Calculated properties

ZrSiAs (space group Pnma); DFT-r2SCAN; absorption of a small sphere in water (400 to 700 nm): 8.2 μm²/μm³; absorption of a small sphere in water (700 to 1350 nm): 4.6 μm²/μm³
Sc2Ti3TaN6 (space group C2/m); DFT-r2SCAN; absorption of a small sphere in water (400 to 700 nm): 45 μm²/μm³; absorption of a small sphere in water (700 to 1350 nm): 2.5 μm²/μm³
TiNiGa (space group P-6m2); DFT-r2SCAN; absorption of a small sphere in water (400 to 700 nm): 13 μm²/μm³; absorption of a small sphere in water (700 to 1350 nm): 4.9 μm²/μm³
MnCu5Sn2 (space group P4/mmm); DFT-r2SCAN; absorption of a small sphere in water (400 to 700 nm): 18 μm²/μm³; absorption of a small sphere in water (700 to 1350 nm): 4.1 μm²/μm³